First-principles data

Rb2LiCoH6 [P-3m1, #164]
functional: r²SCAN
G: 12.4 GPa
modulus of elasticity: 30.7 GPa
Poisson's ratio (μ): 0.24
crystallographic density D_x: 2.90 g/cm^3
bulk modulus: 19.5 GPa
universal anisotropy: 2.5

NiVSe2 [P2_1/m, #11]
functional: HSE06
theoretical E_gap: 0.37 eV

Au2AlSn [P21/m]
functional: r²SCAN
remark: metallic, and in good metals electrons carry most of the heat
Pugh ratio (K/G): 4.56
compressional wave velocity: 3.29 km s⁻¹
shear-wave speed c_s: 1.35 km s⁻¹
Debye-averaged speed of sound: 1.53 km s⁻¹
Debye temp.: 170 K
minimum lattice contribution to the thermal conductivity: 0.46 W/(m·K)

YPd2F11 [I4/mcm, #140]
functional: r²SCAN
hole eff. mass (ab plane): 2.7 mₑ
effective mass of holes in the c direction: 20 mₑ

La8In [C2/m, #12]
functional: r²SCAN
indium electric field gradient (V_zz): -2.91 ×10²¹ V/m²
EFG asymmetry (In): 0.33
In quadrupolar coupling constant C_Q (absolute value): 54.4 MHz
highest nuclear quadrupole resonance frequency of indium: 8.98 MHz

TaPd2Se3 [P2_1/m, #11]
functional: r2SCAN+rVV10
imaginary dielectric function ε_2 (interband only) at 0.5 eV: 34
imaginary dielectric function ε_2 (interband only) at 0.75 eV: 16
imaginary dielectric function ε_2 (interband only) at 1 eV: 9.7
imaginary dielectric function ε_2 (interband only) at 1.25 eV: 7.0
imaginary dielectric function ε_2 (interband only) at 1.5 eV: 6.9
imaginary dielectric function ε_2 (interband only) at 2 eV: 11

EuTi(BO3)2 [R-3, #148]
functional: r²SCAN
mean atomic volume: 11.1 Å^3/atom

CaAgScTe3 [Cmcm, #63]
functional: r2SCAN + SOC
spin splitting of the valence band: 0.00 meV
VB spin-splitting coefficient α: 0.00 eV Å
magnitude of the conduction-band spin splitting: 0.00 meV
conduction-band spin-splitting constant α: 0.00 eV Å

Ca2MgSn8 [P4/mmm, #123]
functional: r²SCAN
L*: 91
a* value: 0.00
CIELAB b* (+ yellow, − blue): 1
CIELAB chroma C*: 1

ZnMnTi(PO4)3 [Cc]
functional: r2SCAN+U
single-crystal elastic constant C44: 54.9 GPa
single-crystal elastic constant C55: 33.6 GPa
single-crystal elastic constant C66: 18.2 GPa
single-crystal elastic constant C15: -14.3 GPa
single-crystal elastic constant C25: 13.1 GPa
single-crystal elastic constant C35: 32.7 GPa

Rb4SiTe4 [P4_2/nmc, #137]
functional: r2SCAN+rVV10
hole eff. mass (ab plane): 4.0 mₑ
effective mass of holes in the c direction: 18 mₑ

BaNi2Ga [P63/mmc]
functional: r²SCAN
real part of the dielectric constant at a wavelength of 633 nm: -1.3
ε″(633 nm): 12

BaFeSi3 [I4mm, #107]
functional: r²SCAN
average Bader charge of Ba: 1.17 e
average Bader charge of Fe: -0.10 e
average Bader charge of Si: -0.36 e

Ba4Nb3VO12 [Im-3m, #229]
functional: HSE06
theoretical energy gap for one spin direction: 1.48 eV

Y4Pt5Zn [C2/m]
functional: r²SCAN
single-crystal elastic constant C11: 146 GPa
single-crystal elastic constant C12: 106 GPa
single-crystal elastic constant C13: 85.8 GPa
single-crystal elastic constant C22: 177 GPa
single-crystal elastic constant C23: 116 GPa
single-crystal elastic constant C33: 169 GPa

Ba2InSn2 [C2/m]
functional: r²SCAN
bare plasma frequency ω_pl: 1.21 eV
√⟨v_F²⟩: 3.50 ×10⁵ m/s
ρλ: 126 ×10⁻¹⁶ Ω m²
minimum plasma energy ħω_p: 0.93 eV
maximum Drude plasma frequency: 1.53 eV
ρλ along the most favorable axis: 88.9 ×10⁻¹⁶ Ω m²